DFT results

According to LAK on r2SCAN geometries, an O atom (bonded to 2 In and 1 Ga; 3.08 Å from the defect) at interstitial H (charge -1; as a hydroxyl; nearest metals Zn at 2.4 Å, Ga at 2.6 Å, In at 2.6 Å, In at 2.9 Å and Zn at 3.2 Å) in amorphous InGaZnO4 (remark: such values missed their lab check; a learned potential made the glass; it may ionize in a larger cell; metals trap two of the electrons, and in HSE06 such forms are almost never as stable as charge +1; includes a lasting rearrangement of the glass) has a ¹⁷O quadrupolar coupling constant C_Q of 3.22 MHz.